First-principles data

Q: What does GGA-PBEsol give for the La-Ti-Ni compound LaTiNi [Pnma]?
A: The DOS within ~0.4 eV of E_F is 1.119 states/eV per atom, the Hill-averaged shear modulus G_H is 14.52 GPa, the aggregate Young's modulus Y (VRH) is 41.02 GPa, the ν_H is 0.413, the longitudinal sound speed in the polycrystalline material is 3.762 km s⁻¹ and the transverse wave speed c_T in a polycrystalline solid is 1.450 km s⁻¹.

Q: What does HISS give for the hafnium vanadium nitride Hf₃V₄N₇ [C2/m]?
A: The DOS within ~0.4 eV of E_F is 0.127 states/eV per atom.

Q: What does r2SCAN+SOC give for the zirconium oxide Zr₂₇O₄₉ [P3m1] (under biaxial strain of +1.6% in the (112̄0) plane, other dimensions fixed) (remark: doubtful: the cells may differ in a second way, such as a distortion that only some of them made, so their differences needn't come from the stated change)?
A: The DOS within ~0.4 eV of E_F is 0.122 states/eV per atom.

Task: estimate the GGA-PBEsol result for the titanium bismuth antimonide Ti₃Bi₂Sb [Cmcm] (in the unit cell of Hf₃Bi₂Sb).
Answer: DOS within ~0.4 eV of E_F 0.862 states/eV per atom

Q: What does r²SCAN give for Re₃PtS₄Te₄ [R3m]?
A: The DOS within ~0.4 eV of E_F is 0.392 states/eV per atom.

Q: What does BLYP give for the iridium aluminum silicide Ir₆Al₅Si [Cmmm] (in the unit cell of Co₆Al₅Si)?
A: The DOS within ~0.4 eV of E_F is 0.491 states/eV per atom.

Q: What does GGA-PBEsol give for the Hf-Os-Al compound Hf₂OsAl₃ [P6₃/mmc]?
A: The DOS within ~0.4 eV of E_F is 0.640 states/eV per atom, the Hill-averaged shear modulus G_H is 100.9 GPa, the aggregate Young's modulus Y (VRH) is 251.1 GPa, the elastic stiffness c11 is 276.6 GPa, the elastic stiffness c12 is 104.0 GPa and the elastic stiffness c13 is 99.75 GPa.

Q: What does HSE give for the lanthanum cobalt germanide LaCoGe [P4/nmm] (alternating spin-up and spin-down (110) planes)?
A: The DOS within ~0.4 eV of E_F is 0.474 states/eV per atom and the highest spin moment of any atom is 1.777 μB.

Task: estimate the TASK result for Pd₃TaTeSe₇ [Pm].
Answer: DOS within ~0.4 eV of E_F 0.378 states/eV per atom

Task: estimate the SCAN+rVV10 result for the Ta-Nb compound Ta₂Nb₉ [C2/m] (+4.5% [001] uniaxial strain).
Answer: DOS within ~0.4 eV of E_F 1.333 states/eV per atom

Task: estimate the HISS result for the vanadium nickel phosphide V₆NiP [P3̄].
Answer: DOS within ~0.4 eV of E_F 0.625 states/eV per atom

Task: estimate the rev-vdW-DF2 result for ZrSn₃S₇Te [P3m1] (+0.8% [11̄00] uniaxial strain).
Answer: DOS within ~0.4 eV of E_F 0.212 states/eV per atom, energy relative to the unstrained structure 0.392 meV/atom and uniaxial stress (tension positive) 0.681 GPa

Task: estimate the GGA-PBEsol result for GaVSe4 [P21212].
Answer: DOS within ~0.4 eV of E_F 0.613 states/eV per atom, electron spin polarization in an energy window around E_F 11.67 %, highest spin moment of any atom 0.607 μB and ΔE relative to the Pnc2 configuration 8.036 meV/atom

Task: estimate the DFT-LDA result for Hf₃Zr₂MnGaSb₂ [Amm2] (magnetic ordering: ferromagnetic).
Answer: DOS within ~0.4 eV of E_F 0.645 states/eV per atom, electron spin polarization in an energy window around E_F 10.23 % and highest spin moment of any atom 3.446 μB

Q: What does HSE give for MgSiB₄ [Pmmm]?
A: The DOS within ~0.4 eV of E_F is 0.127 states/eV per atom.

Q: What does rSCAN give for Al₆N₄PAs [P3m1]?
A: The DOS within ~0.4 eV of E_F is 0.077 states/eV per atom.

Task: estimate the GGA-PBEsol result for the Hf-Zr-Co compound Hf₂ZrCo₉ [R3̄m].
Answer: DOS within ~0.4 eV of E_F 1.509 states/eV per atom

Q: What does vdW-DF2 give for Y3Ag2Al7 [R-3m]?
A: The DOS within ~0.4 eV of E_F is 0.385 states/eV per atom.

Q: What does HSE give for the hafnium platinum germanide HfPt₆Ge₆ [P6/mmm] (in the unit cell of HfCo₆Ge₆) (remark: doubtful)?
A: The DOS within ~0.4 eV of E_F is 0.315 states/eV per atom.

Q: What does GGA-PBEsol give for ordered Ta₈Al₀.₅Ga₀.₅ [C2/m] (external pressure of 2.5 GPa)?
A: The DOS within ~0.4 eV of E_F is 0.932 states/eV per atom.

Task: estimate the optB88-vdW result for the scandium aluminum gallium oxide Sc₆AlGaO [I4̄m2].
Answer: DOS within ~0.4 eV of E_F 1.011 states/eV per atom

Task: estimate the r²SCAN result for Sc₃P₂Bi [P6₃/mmc].
Answer: DOS within ~0.4 eV of E_F 0.361 states/eV per atom

Q: What does r²SCAN give for the niobium gallium telluride Nb₄GaTe₈ [F4̄3m]?
A: The DOS within ~0.4 eV of E_F is 0.601 states/eV per atom.

Q: What does HSE give for the Co-Pd-Pt-Mn compound Co₂PdPtMn₈ [C2/m] (in the unit cell of Co₂PdPtNi₈)?
A: The DOS within ~0.4 eV of E_F is 0.392 states/eV per atom, the electron spin polarization in an energy window around E_F is -45.03 % and the highest spin moment of any atom is 3.870 μB.

Q: What does r²SCAN give for the zirconium ruthenium silicide ZrRuSi [Pnma] (+1.2% [001] uniaxial strain)?
A: The DOS within ~0.4 eV of E_F is 0.445 states/eV per atom, the energy relative to the unstrained structure is 1.020 meV/atom and the uniaxial stress (tension positive) is 1.730 GPa.

Task: estimate the optB88-vdW result for Rh₃PO₇ [R3m] (in the unit cell of Co₃PO₇).
Answer: DOS within ~0.4 eV of E_F 0.406 states/eV per atom

Task: estimate the mBEEF result for the lead cadmium tin telluride Pb₂CdSnTe₄ [Cccm].
Answer: DOS within ~0.4 eV of E_F 0.092 states/eV per atom

Task: estimate the DFT-LDA result for In₆S₂Se₂Te₅ [C2/m].
Answer: DOS within ~0.4 eV of E_F 0.271 states/eV per atom

Q: What does SCAN give for Cr6FeCoB4 [Amm2] (+1.6% biaxial strain in the (001) plane)?
A: The DOS within ~0.4 eV of E_F is 0.711 states/eV per atom.

Task: estimate the SCAN+rVV10 result for the V-Cr-Mo-In compound V₆Cr₂Mo₃In [Immm] (external pressure of 9 GPa).
Answer: DOS within ~0.4 eV of E_F 0.730 states/eV per atom

Q: What does WC give for ordered Ru₃Al₂Si₀.₅Ge₀.₅ [C2/m] (-0.5% [100] uniaxial strain)?
A: The DOS within ~0.4 eV of E_F is 0.566 states/eV per atom.

Q: What does DFT-LDA give for Ti₂AsPSe₈ [C2/m] ((001) plane strained biaxially by -2.4%)?
A: The DOS within ~0.4 eV of E_F is 0.385 states/eV per atom.